{"formula": "clean Ru(0001)", "case": "reaction Ti(NMe2)4 → C8H23N4Ti* + H* (by C-H scission; Ti(NMe2)4 = tetrakis(dimethylamido)titanium) at a full inhibitor layer of bis(dimethylamino)dimethylsilane (bound by SiMe2(NMe2)2 → SiC6H17N2* + ½ H2; 1.9 per nm²), less one molecule per cell,, A = 1.57 nm², P = 10 Pa", "xc": "transition-state theory on r2SCAN+rVV10", "remark": "not checked against measurements; assumes that the H is carried off; with estimated vibrations", "log10 of the net rate per site in s⁻¹ at 150 °C, ignoring competing reactions": 2.1, "log10 of the net rate per site in s⁻¹ at 250 °C, ignoring competing reactions": 0.4, "log10 of the net rate per site in s⁻¹ at 350 °C, ignoring competing reactions": -0.8}
{"formula": "conversion of the ring species cyclo[C(CHCH3)CHCH(O)CHCHCH]* to cyclo[C(CHCH2)CHCH(O)CHCHCH]* with release of H* onto Mo(111)", "xc": "r2SCAN+rVV10//rev-vdW-DF2", "remark": "not checked against measurements", "surface reaction energy ΔE, each adsorbate in its own cell [eV]": -0.46}
{"formula": "Si22C22O33H66 model of organosilicate glass (SiCOH) with a methyl-to-silicon ratio of 1", "case": "one H2O molecule, transition-state geometry, bottleneck of one simulation cell, centered 1.65 Å from the nearest atom of the unperturbed host, shortest guest–host contact 2.07 Å (H···H)", "xc": "r2SCAN+rVV10", "remark": "the glass is a bond-switching model; a lower path may be missing", "ω_harm of the guest (7th highest mode, fixed host) [cm-1]": 150, "ω_harm of the guest (8th highest mode, fixed host) [cm-1]": 120}
{"formula": "monoclinic boron carbide (B4C)", "sg": "Cm, no. 8", "case": "interstitial Ti atom", "xc": "r2SCAN with HSE06 band edges", "remark": "a lower state may be missing", "ZPL for capture of a valence-band hole (initial charge state 0) [eV]": 2.09, "structural relaxation energy after a defect of charge 0 captures a hole [eV]": 0.75, "⟨ħω⟩ (h⁺ capture, initial q = 0) [meV]": 56, "300 K emission peak width (FWHM) for capture of a VBM hole by the 0 charge state [eV]": 0.54}
{"formula": "orthorhombic lutetium nickel germanide LuNiGe3", "sg": "Cmmm, no. 65", "case": "geometry optimized at the r²SCAN level, axis convention c < a < b", "xc": "r2SCAN + Boltzmann transport with a constant relaxation time", "remark": "this method missed its lab check on Hall coefficients for a constant mean free path; a component's sign depends on the scattering that is assumed; so anisotropic that a polycrystal's value can lie far from the mean", "initial slope dρ_H/dB of the ordinary Hall resistivity for B ∥ a at 295 K (negative if electron-like) [×10⁻¹⁰ m³/C]": 1.35, "ordinary Hall coefficient R0 at 295 K in a weak field parallel to b (negative for electron-like carriers) [×10⁻¹⁰ m³/C]": 2.36, "ordinary part of the weak-field Hall coefficient at 295 K for H//c (RH < 0 if electron-like) [×10⁻¹⁰ m³/C]": 1.32, "ordinary Hall coefficient R0 in the weak-field limit at 295 K, averaged over directions (negative for electron-like carriers) [×10⁻¹⁰ m³/C]": 1.68}
{"formula": "Ir/O/Ir sandwich with fcc (111) leads and an O coverage of 3.5 atoms/nm²", "case": "lower layer first, close-packed directions parallel, aligned electrodes", "xc": "RPBE", "remark": "the same calculation in r2SCAN missed its lab check; an idealized interface", "W_sep,min [J/m2]": 2.85}
{"formula": "vacuum-separated HfO2 (100) slab containing 5 cation layers and constructed from the monoclinic structure (space group P21/c)", "case": "unpassivated", "xc": "HSE06 on r2SCAN+rVV10 geometries", "remark": "this method missed its lab check; the k-mesh can miss a band edge", "bulk-based ionization potential (IP) of the surface with higher E_vac [eV]": 8.68, "bulk-based ionization potential (IP) of the surface with lower E_vac [eV]": 8.41}
{"formula": "interstitial N at the coincidence interface of C54 TiSi2(001) with Ru(0001)", "case": "solute coverage of one atom per 0.79 nm², 1 surface cells matched to 3, twisted by 29.9°, Ru under 2% and 1.4% strain, shortest axis taken as a and longest as c", "xc": "RPBE", "remark": "not checked against measurements; an idealized interface, with no sites tried inside the Ru", "minimum segregation energy over all sites, referenced to an interstitial site in bulk TiSi2 (negative = attractive) [eV]": -0.28}
{"formula": "dried a-SiO2 slab with a free OH coverage of 1.4 nm⁻² and strained Si exposed at the surface", "case": "Cl atom (bonded to Si of the surface) of reacted AlCl3 (split into AlCl2 (on O) and Cl (on Si)), surface coverage 0.69 nm⁻²", "xc": "HSE06 ΔSCF on r2SCAN+rVV10 geometries", "remark": "not checked against measurements; one small patch, and a learned potential made the glass; the surface is metastable, as it has a lower form; other products may be lower", "Cl 2p3/2 binding energy shift relative to Cl bonded to Al in gas-phase AlCl3 [eV]": -0.65}
{"formula": "VAl3", "sg": "I4/mmm", "case": "(110) surface, outer planes as cut: Al2/AlV/Al2/AlV at depths of 0.0/1.3/2.7/4.0 Å, axes: 3.8 × 3.8 × 8.3 Å", "xc": "optB88-vdW//rev-vdW-DF2", "remark": "not checked against measurements", "vacuum work function [eV]": 4.07}
{"formula": "the gas-phase dissociative ionization e⁻ + W(CO)2(PH3) → W(CO)2 + PH3⁺ + 2 e⁻", "xc": "ωB97M-V//ωB97X-D3(BJ)", "remark": "not checked against measurements", "thermochemical threshold Eth(0 K) [eV]": 11.69}
{"formula": "initially bare Si0.5Ge0.5(100), with buckled dimers (p(2×2)), after adsorbing 3.3 HCl per nm²", "case": "1.23 nm² cell", "xc": "r2SCAN+rVV10", "remark": "one random arrangement of the alloy", "⟨q_Bader⟩ before modification, surface Si sites taking up 1 added Cl [e]": 0.03, "average Bader charge on surface Si atoms with 1 added Cl, after surface modification [e]": 0.85, "⟨d⟩ before modification (intact back bonds to Ge and Si, surface Si receiving 1 added Cl) [Å]": 2.382, "⟨d⟩ after modification (intact back bonds to Ge and Si, surface Si with 1 added Cl) [Å]": 2.400}
{"formula": "magnesium oxide (MgO)", "case": "interstitial Ti atom", "xc": "DD-RSH-CAM", "remark": "a lower state may be missing; a further charge may be stable; this method missed its lab check", "minimum stable charge state [e]": 0.00}
{"formula": "bare TiN (100) substrate", "case": "N atom (in C9H24HfN3; bonded to 2 C and Hf) of the adsorbed product of the step Hf(NEtMe)4 → Hf(NEtMe)3* + NEtMe*, surface coverage 0.86 nm⁻²", "xc": "r2SCAN on r2SCAN+rVV10 geometries", "remark": "the product may have lower forms", "ground-state partial charge on N from Bader analysis [e]": -1.30}
{"formula": "tetragonal titanium aluminum nitride TiAlN2", "sg": "I41/amd, no. 141", "case": "interstitial O diffusion, at rest O takes a site of N and pushes that atom out, in the fastest direction, within the (001) plane, under 1 bar of O2, as if the solution stayed dilute and no compound formed", "xc": "r2SCAN+rVV10 + harmonic transition-state theory on rescaled r2SCAN geometries and vibrations", "remark": "not checked against measurements", "log10 permeability in atoms/(m·s) at 100 °C": -21.4, "log10 permeability in atoms/(m·s) at 400 °C": -4.2, "log10 permeability in atoms/(m·s) at 800 °C": 3.9}
{"formula": "orthorhombic lutetium nickel carbide LuNiC2", "sg": "Amm2, no. 38", "case": "r2SCAN-relaxed structure, a < b < c", "xc": "LAK", "remark": "the lattice has imaginary phonons at 295 K in one or more functionals", "G/A (ballistic) across (001) [×10¹⁵ S/m²]": 0.155, "G/A (ballistic) across (100) [×10¹⁵ S/m²]": 0.585, "G/A (ballistic) across (010) [×10¹⁵ S/m²]": 0.265, "G/A (ballistic) across (110) [×10¹⁵ S/m²]": 0.469, "G/A (ballistic) across (101) [×10¹⁵ S/m²]": 0.510, "G/A (ballistic) across (011) [×10¹⁵ S/m²]": 0.230}
{"formula": "antipolar orthorhombic (Pbca) Hf0.5Zr0.5O2 with Ta on 6.25% of the cation sites and N on 3.12% of the anion sites", "case": "stress-free, one quasi-random Hf15Zr15Ta2O62N2 cell", "xc": "HSE06 on r2SCAN+rVV10 geometries", "remark": "not checked against measurements", "computed band gap Eg (counting any defect levels) [eV]": 4.91}
{"formula": "non-crystalline InGaZnO4 formed by cooling at 3 kelvin per picosecond", "case": "O atom (bonded to 1 In, 1 Ga and 2 Zn; 3.16 Å from the defect) at interstitial H (charge -1; as a hydroxyl; nearest metals Ga at 2.6 Å, Ga at 2.6 Å, Zn at 3.1 Å, Zn at 3.1 Å and Zn at 3.2 Å)", "xc": "r2SCAN meta-GGA", "remark": "such values missed their lab check; a learned potential made the glass; metals trap two of the electrons, and in HSE06 such forms are almost never as stable as charge +1; includes a lasting rearrangement of the glass", "C_Q (e²qQ/h) of ¹⁷O [MHz]": 1.96, "ηQ": 0.39}
{"formula": "tungsten (W)", "case": "(110)-oriented single crystal, current in the (110) plane at 90° to [1-11], completely diffuse boundary scattering at the surfaces", "xc": "r2SCAN + a Boltzmann size-effect model", "remark": "not checked against measurements", "resistivity of a 5 nm wide square wire at 295 K [μΩ-cm]": 21.7, "resistivity of a 10 nm wide square wire at 295 K [μΩ-cm]": 13.2, "resistivity of a 20 nm wide square wire at 295 K [μΩ-cm]": 8.95}
{"formula": "CHCHCHC* → CCHCHC* + H* on the Si-terminated NbSi2(10-12) surface", "xc": "RPBE//rev-vdW-DF2", "forward activation barrier from the adsorbed reactant [eV]": 0.90}
{"formula": "atomic O adlayer on N-terminated ε-TaN(10-11)", "case": "slab cell with a surface area of 1.12 nm²", "xc": "rev-vdW-DF2", "remark": "not checked against measurements", "average formation energy per adsorbate with respect to O2 gas, 0.9 adsorbates/nm² [eV]": -4.71, "average formation energy per adsorbate with respect to O2 gas, 3.6 adsorbates/nm² [eV]": -4.65, "average formation energy per adsorbate with respect to O2 gas, 5.4 adsorbates/nm² [eV]": -4.28}
{"formula": "clean Si(100)-p(2×2) with buckled dimers", "case": "surface Si atom (bonded to 3 Si, and to I of the adsorbate; 0.3 Å below the adsorbate-free surface's top heavy atom) beside reacted HI (split into I (on Si) and H (on Si)), surface coverage 0.85 nm⁻²", "xc": "r2SCAN ΔSCF on r2SCAN+rVV10 geometries", "remark": "its lab check passed, but had no case like this; other products may be lower", "Si 2p3/2 binding energy (referenced to the vacuum level of the adsorbate-free surface, calibrated to one measured line) [eV]": 104.83, "XPS chemical shift of Si 2p3/2 from the substrate component [eV]": 0.58, "initial-state part of BE(Si 2p3/2) − BE(substrate Si 2p3/2) [eV]": 0.46, "screening component of the substrate-referenced silicon 2p3/2 binding-energy shift [eV]": 0.12}
{"formula": "gaseous GeH3", "case": "name: germyl radical", "xc": "ωB97M-V//ωB97X-D3(BJ)", "energy change of the cation on relaxation from the neutral geometry [eV]": -0.79, "energy change of the anion on relaxation from the neutral geometry [eV]": -0.56}
{"formula": "Al", "sg": "Fm-3m", "case": "Zn on Al's site", "xc": "DFT (PBEsol)", "remark": "this method missed its lab check", "principal value of the isotropic elastic dipole tensor, P (positive = expansive) [eV]": -0.9}
{"formula": "amorphous Al2O3 with 7.2 F per nm²", "case": "reaction Al(acac)3* → Al vacancy + Al(acac)3(g) at a top Al atom (originally bonded to 2 O and 2 F), 1.11 nm² cell", "xc": "r2SCAN+rVV10", "remark": "not checked against measurements; a state may be metastable; crowded by its periodic images; one patch of a glass that a learned potential made; the surface is metastable, as it has a lower form", "energy change on desorption of the etch product [eV]": 2.34}
{"formula": "the gas-phase ion-pair formation e⁻ + MgH(tBu) → MgH⁻ + tBu⁺ + e⁻", "xc": "ωB97M-V//ωB97X-D3(BJ)", "remark": "not checked against measurements", "thermochemical threshold Eth(0 K) [eV]": 7.86}
{"formula": "gas-phase reaction TiCl4 + HF → TiFCl3 + HCl", "xc": "ωB97M(2)//PBE0-D3(BJ)", "remark": "not checked against measurements; the barrier from the reactants' complex may be much higher", "Δ‡H (one step, 298 K, from separated reactants) [kJ/mol]": 36.3}
{"formula": "hexagonal aluminum nitride (AlN)", "sg": "P63mc, no. 186", "case": "WZ, (0001)[2-1-10] shear loading, other σij = 0", "xc": "DFT (PBEsol)", "shear force per unit deformed area at 1.4% shear strain [GPa]": 1.55, "shear force per unit deformed area at 3.5% shear strain [GPa]": 3.86, "shear force per unit deformed area at 7% shear strain [GPa]": 7.50, "shear force per unit deformed area at 10.5% shear strain [GPa]": 10.7, "shear force per unit deformed area at 14% shear strain [GPa]": 13.5, "shear force per unit deformed area at 17.5% shear strain [GPa]": 15.6}
{"formula": "the gas-phase reaction Al(N(CH3)2)2(iPr-amd) → Al(N(CH3)2)2 + iPr-amd", "case": "iPr-amd: N,N'-diisopropylacetamidinate", "xc": "a collision-limit estimate on r2SCAN-D4//PBE0-D3(BJ) with Lindemann falloff", "remark": "not checked against measurements", "log10 of the upper-bound rate coefficient in s⁻¹ (300 °C, 100 Pa N2 buffer gas)": -21.8}
{"formula": "aqueous-phase complex formation equilibrium [Ru(H2O)6]³⁺ + C2H2N3⁻ ⇄ [Ru(C2H3N3)(OH)(H2O)4]²⁺ + H2O", "case": "ligand, in any protonation state: 1,2,3-triazole", "xc": "r2SCAN-D4/SMD//B3LYP-D4 with no outer waters", "remark": "the same calculation in ωB97M-V/SMD missed its lab check; the method's mean absolute error on like measurements is 8.8 log units", "log₁₀ K_bind (25 °C)": 32.1}
{"formula": "amorphous In-Ga-Zn oxide (In:Ga:Zn = 4:2:3)", "case": "Ga atom (bonded to 5 O at 1.89 to 2.14 Å), defect-free, quenched sample 1", "xc": "r2SCAN meta-GGA", "remark": "such values missed their lab check; a learned potential made the glass", "⁷¹Ga quadrupolar coupling constant C_Q [MHz]": 4.6, "ηQ": 0.76}
{"formula": "Ti2Ni-type Hf2Co", "case": "r2SCAN-optimized geometry", "xc": "LAK + Boltzmann transport with a constant mean free path", "remark": "the same calculation in r2SCAN missed its lab check", "apparent charge-carrier density from the modulus of the mean Hall constant at 295 K [×10²² cm⁻³]": 3.45, "Hall mobility μH at 295 K per nanometer of mean free path [cm2/V·s]": 0.738}